{"formula": "InAlPSb", "sg": "P21/m", "xc": "HSE12s", "density of states within about 0.2 eV of the Fermi level [states/eV per atom]": 0.228}
{"formula": "ordered ZnSiP1.5Sb0.5", "sg": "C2", "case": "on the lattice of Zn2Si2As3Sb", "xc": "mTASK", "hole mass (harmonic mean over directions) [m_e]": 0.259}
{"formula": "ordered TiSi0.75Ge0.25", "sg": "P2/m", "xc": "r²SCAN+rVV10", "remark": "doubtful: it includes the strain energy of another functional's geometry", "formation energy [eV/atom]": -0.54}
{"formula": "kesterite Cu2ZnGeTe4", "case": "at 3 GPa", "xc": "vdW-DF2", "volume [Å³/atom]": 29.0}